Simulation summary

Q: What does HSE06 hybrid DFT give for Cu₄Ni₂Sn₃Sb₃ (R32, #155) ((112̄0) biaxial strain, ε = +2%)?
A: The calculated band gap E_g is 0.0 eV.

Task: estimate the HSE06 hybrid DFT result for BeCdSi₂P₄ (I4̄, #82).
Answer: calculated band gap E_g 2.1 eV

Task: estimate the HSE06 hybrid DFT result for MgZn₄Se₅ (I4̄m2, #119) ((001) biaxial strain, ε = -4.5%).
Answer: calculated band gap E_g 2.6 eV

Q: What does DFT (PBEsol) give for KLaSrF₆ (P3, #143)?
A: The average volume per atom is 15 Å^3/atom.

Q: What does r2SCAN meta-GGA give for CoPt₂Ni (P2/m, #10)?
A: The formation energy per atom is -0.1 eV per atom.

Q: What does SCAN+rVV10 give for A15 niobium stannide (Pm3̄n, #223) (remark: doubtful: the average over energy may be far from the value at the Fermi level itself, and can even change the other way)?
A: The DOS near E_F (about ±0.2 eV) is 1.406 states/eV per atom.

Task: estimate the PET-OMAD-S (machine-learned potential) result for Al₃InP₄ (Cm, #8).
Answer: formation energy per atom -0.5 eV per atom

Task: estimate the DFT-LDA result for S (P3221) (-0.75% uniaxial strain along [0001]) (remark: doubtful: it relaxed to a cell whose proportions differ from the given one's by over 8%).
Answer: ΔE vs. the undeformed cell 0.509 meV atom⁻¹ and uniaxial stress (+ tensile, − compressive) -1.034 GPa

Q: What does HSE06 hybrid DFT give for In₅GaAsP₃Sb₂ (P1, #1)?
A: The formation energy per atom is -0.3 eV per atom.

Q: What does r2SCAN+D3(BJ)-ATM give for BaSr₂Al₂MoO₉ (P3̄m1, #164)?
A: The calculated band gap E_g is 1.7 eV.

Task: estimate the HSE06 hybrid DFT result for BaSnF₆ (barium hexafluorostannate) (R3̄m, #166) (uniaxially strained by +2% along [112̄0], zero transverse strain).
Answer: calculated min. direct gap 7.579 eV, ΔE vs. the undeformed cell 1.370 meV atom⁻¹ and uniaxial stress (+ tensile, − compressive) 1.328 GPa

Task: estimate the BLYP result for IrPtSi (F4̄3m, #216).
Answer: average volume per atom 16 Å^3/atom